Calculations on TiSi3O8 in P-4m2 (P-4m2 order) with r2SCAN yield a cell parameter a of 5.377 Å, a lattice constant c of 7.714 Å, a mass per unit volume of 1.937 g/cm^3 and a mean NN distance of 1.625 Å.

With PBE+U, we obtain for GdWC4 in #55 a cell parameter a of 7.037 Å, a unit-cell parameter b of 12.65 Å and a lattice constant c of 2.973 Å.

With PBE, we obtain for TiSnS4 in #74 a cell parameter a of 6.980 Å, a unit-cell parameter b of 7.435 Å, a lattice constant c of 10.38 Å, a mass per unit volume of 3.633 g/cm^3, a mean NN distance of 2.482 Å and a shortest Sn nearest-neighbour distance of 2.572 Å.

Calculations on TaSi3C2Ge2 in Cmm2 (at 5 GPa) with r2SCAN yield a cell parameter a of 6.618 Å, a unit-cell parameter b of 7.457 Å, a lattice constant c of 4.739 Å, a mass per unit volume of 6.170 g/cm^3 and a mean NN distance of 2.031 Å.